With PET-OMat-S+D3(BJ) (machine-learned potential), we obtain for a Se-on-As substitution (Se_As) in ordered Ta0.5Nb0.5As0.25P0.75 (space group C2) (1 in every 4 substituted) a ΔE_sub of -0.16 eV.

With PBEsol, we obtain for a Bi-on-Te substitution (Bi_Te) in rhombohedral GeTe (doped at 1 in 16, biaxially strained by +1% in the (0001) plane) a ΔE_sub of 0.91 eV.

Calculations on an Al-on-Mn substitution (Al_Mn) in cubic KMnF3 (1 in every 8 substituted) with r2SCAN (remark: doubtful: it includes the strain energy of another functional's geometry) yield a ΔE_sub of 0.09 eV.

With RPBE, we obtain for a Si-on-Al substitution (Si_Al) (next to 8 Al and 4 Cu) in CuAl3 (space group C2/m) (1 in every 27 substituted) (remark: doubtful: it includes the strain energy of another functional's geometry) a ΔE_sub of 0.53 eV.

Calculations on a Ti-on-Nb substitution (Ti_Nb) in YNbSe4 (space group P2/m) (1 in every 4 substituted) with rev-vdW-DF2 yield a ΔE_sub of -0.68 eV.

With PBEsol+D3, we obtain for a Si-on-In substitution (Si_In) (site 2 of 3) in ordered In0.6Al0.4As0.2Sb0.8 (space group Cm) (1 in every 9 substituted) (remark: doubtful: it includes the strain energy of another functional's geometry) a ΔE_sub of 0.89 eV.

With PBEsol, we obtain for an O-on-C substitution (O_C) in TaNb2CN2 (space group C2) (+2.4% biaxial strain in the (100) plane (indexed on the ordered cell), 1 in 4) (remark: doubtful: it includes the strain energy of another functional's geometry) a ΔE_sub of -3.62 eV.

Calculations on a Cd-on-Al substitution (Cd_Al) in In2AlSb3 (space group I-4m2) (1 in every 5 substituted) with AM05 (remark: doubtful: it includes the strain energy of another functional's geometry) yield a ΔE_sub of 0.34 eV.